First-principles data

At the BEEF-vdW level, trigonal GePtS$_2$Te$_2$ (#164) shows an enthalpy of formation of -0.20 eV atom⁻¹.

At the HSE06 hybrid DFT level, a 2D sheet of ordered PbSe$_{0.75}$Te$_{0.25}$ (remark: doubtful: it includes the strain energy of another functional's geometry) shows an enthalpy of formation of -0.49 eV atom⁻¹.

At the DFT (PBEsol) level, orthorhombic ordered Ba$_{0.5}$Sr$_{0.5}$ZrO$_3$ (#38) shows an enthalpy of formation of -3.39 eV atom⁻¹.

According to r2SCAN meta-GGA, YbPd3B2 (P6/mmm) (remark: doubtful: two programs disagree under PBEsol) has an enthalpy of formation of -0.50 eV atom⁻¹.

At the r2SCAN meta-GGA level, tetragonal TiRhCoTl (#119) (remark: doubtful: it includes the strain energy of another functional's geometry) shows an enthalpy of formation of -0.23 eV atom⁻¹.

At the r2SCAN meta-GGA level, AgZn5Ga4 (R-3m) shows an enthalpy of formation of 0.07 eV atom⁻¹.

At the BLYP level, Sr2AlNbO6 (C2/m) shows an enthalpy of formation of -3.33 eV atom⁻¹.

According to SevenNet-0 (machine-learned potential), tetragonal ScNiGa$_5$ (#123) has an enthalpy of formation of -0.46 eV atom⁻¹.

According to PET-OMat-S (machine-learned potential), In3AlP2Sb2 (Amm2) has an enthalpy of formation of -0.17 eV atom⁻¹.

At the DFT-LDA level, trigonal Pb$_2$As$_2$S$_3$Po$_2$ (#164) shows an enthalpy of formation of -0.29 eV atom⁻¹.

At the PBEsol+D3(BJ) level, triclinic ordered RbSbS$_{0.5}$Se$_{1.5}$ (#1) (remark: doubtful: it includes the strain energy of another functional's geometry) shows an enthalpy of formation of -0.66 eV atom⁻¹.

At the BEEF-vdW level, Ga3Al5P7As (R3m) (remark: doubtful: it includes the strain energy of another functional's geometry) shows an enthalpy of formation of -0.54 eV atom⁻¹.